DFT results

Compound	Space group	Case	Theory	Remark	Result
TiCo4Al3	I4/mmm, no. 139	-	EAM (force field)	-	elastic modulus C11 180.7 GPa; elastic modulus C12 45.61 GPa; elastic modulus C13 119.2 GPa; elastic modulus C33 129.1 GPa; elastic modulus C44 63.47 GPa
Ru2FeAl	Fm-3m, no. 225	-	DFT (LDA)	not the ground state	compression modulus 255 GPa
C5H5N3Te	P-1	-	r2SCAN+D3(BJ)	-	electron effective mass m* 1.32 m₀
BaPbNCl	Pmm2, no. 25	at a pressure of 6 GPa	DFT-r2SCAN	-	theoretical band-gap energy 0.00 eV
carbon bisulfide (CS2)	Cmce, no. 64	(010) biaxial strain, ε = +1.5%	TASK	-	theoretical E_g^dir 4.251 eV
AgIn8	I4/mmm, no. 139	at a pressure of 2 GPa	DFT-PBEsol	-	N(E) within ~0.2 eV of E_F 0.415 states/eV per atom
HfPtS3Te	P3m1, no. 156	+4.5% [0001] uniaxial strain, lateral dimensions fixed	DFT-HSE06	-	strong optical absorption onset E_onset at 10 μm⁻¹ 1.764 eV; R(589 nm) 39.83 %; refractive index at a wavelength of 589 nm 3.610; imaginary refractive index (589 nm) 1.657; refractive index at a wavelength of 193 nm 2.443; imaginary refractive index (193 nm) 1.905
Zr15Ru	Pm-3m, no. 221	-	DFT-PBEsol	-	mean atomic volume 21.4 A^3/atom
Na2Bi2O2SSe	Cmm2, no. 35	chemically ordered, P4mm	DFT-PBEsol	doubtful: it relaxed to a cell whose proportions differ from the given one's by over 8%	mean atomic volume 18.8 A^3/atom
K5BiO5	C2/m, no. 12	-	MACE-MPA-0 (machine-learned potential)	-	Hill shear modulus 20.01 GPa; Hill-averaged Young's modulus 49.80 GPa; isotropic Poisson ratio (VRH) 0.245; v_L (polycrystal) 4.039 km/s; v_t (polycrystal) 2.348 km/s; θ_D from the mean sound velocity 285.0 K
SnHfReS6	P3m1, no. 156	-	rMS-RPBEl	-	net spin moment 0.10 μB per atom
ordered NbMo2.5W2.5	P2/c, no. 13	under biaxial strain of +1% in the (001) plane, other dimensions fixed	DFT-PBEsol	-	N(E) within ~0.4 eV of E_F 0.503 states/eV per atom; strain energy 6.371 meV/atom; mean in-plane stress σ_∥ (positive = tensile) 6.320 GPa
CBr4N2S3	Pna2_1, no. 33	-	rVV10	doubtful	direction-averaged hole mass m_h (harmonic mean) 2.630 m₀
MnNiCu5	Cm	-	DFT-PBEsol	not the ground state	formation energy from the elements 0.09 eV atom⁻¹
L10 VRh	-	-	DFT-r2SCAN	-	compression modulus 254 GPa
Ni2AgAl5	P2	-	DFT (LDA)	-	N(E) within ~0.2 eV of E_F 0.334 states/eV per atom